First-principles data

formula & case & method & remark & Δ_subS at 298 K and 1 bar [J/(mol K)] \\
\hline
solid Ni(tmeda)(acac)2 & molecular crystal, space group Pc, 2 formula units per primitive cell & rev-vdW-DF2 & this method missed its lab check on differences between like compounds; probably too high, as the crystal has no thermal expansion or disorder & 256 \\
solid Os(C6H8)(C6H6) (C6H8 has SMILES C1=CCCC=C1) & molecular crystal, space group P212121, Z = 4 per primitive cell, hypothetical packing taken from the Ru analogue & rev-vdW-DF2 & this method missed its lab check on differences between like compounds; probably too high, as the crystal has no thermal expansion or disorder & 207 \\